First-principles data

r2SCAN gives the (010) surface plane of orthorhombic MgTe₂O₅ (Pbcn) (terminated by MgO₃ over 2 Te) a surface formation energy of 0.7 J/m^2.
r²SCAN+rVV10 predicts that the (40-1) surface plane of monoclinic C₄H₅LiO₂ (C2/c) (terminated by H (out of H₂C) over HC (out of H₂C) and LiH₂C₂O) has a surface formation energy of 0.1 J/m^2.
r2SCAN predicts that the (010) surface plane of orthorhombic Ag₃PSe₄ (Pmn2₁) (terminated by 2 Se over 2 Ag) has a surface formation energy of 0.1 J/m^2.
r2SCAN predicts that the (100) surface plane of orthorhombic ScPtAl (Pnma) (terminated by Sc over Al) has a surface formation energy of 1.6 J/m^2.
r2SCAN predicts that the (10-14) surface plane of rhombohedral Y₂AuAl₆Si₄ (R-3m) (terminated by Si over YAl₂) has a surface formation energy of 1.1 J/m^2.
r2SCAN predicts that the (001) surface of La2Y3Si4 (P21/c) (ending in half a plane of Y over La) has a surface formation energy of 1.1 J/m^2.
r²SCAN+rVV10 gives the (1-10) surface of Tm2(C2O4)3·6H2O (P-1) (ending in 3 H over OH2 (out of O3H2), H, 2 O, 2 O (out of O3H2) and C) a surface formation energy of 0.3 J/m^2.
r2SCAN predicts that the (010) surface plane of orthorhombic Y₅Co₅Ga (Cmcm) (terminated by 3 Y over 2 Co) has a surface formation energy of 1.0 J/m^2.
r2SCAN gives the (10-12) surface plane of trigonal Zr₃C₂N (P-3m1) (terminated by Zr₃C₂N over Zr₃C₂N) a surface formation energy of 1.6 J/m^2.
r²SCAN+rVV10 gives the (010) surface plane of triclinic CaB₃O₃(OH)₅·H₂O (P-1) (terminated by H over O₂H) a surface formation energy of 0.4 J/m^2.
r2SCAN predicts that the (10-14) surface plane of norsethite BaMg(CO₃)₂ (R-3m) (terminated by O over 2 O) has a surface formation energy of 0.4 J/m^2.
r2SCAN gives the (101) surface of Pt5AlP (P4/mmm) (ending in half a plane of Pt over Pt and Pt) a surface formation energy of 1.8 J/m^2.
r2SCAN predicts that the (0001) surface plane of rhombohedral ScTiN₂ (R-3m) (terminated by a half-occupied layer of Sc over N) has a surface formation energy of 3.1 J/m^2.
r2SCAN gives the (100) surface of CaNb2O6 (Pbcn) (ending in O over Nb) a surface formation energy of 1.5 J/m^2.
r²SCAN+rVV10 predicts that the (001) surface plane of monoclinic Sb₂S₃ (C2/m) (terminated by S over S and Sb) has a surface formation energy of 0.1 J/m^2.
r2SCAN predicts that the (0001) surface of BaAg2 (P6/mmm) (ending in half a plane of Ba over 2 Ag) has a surface formation energy of 0.7 J/m^2.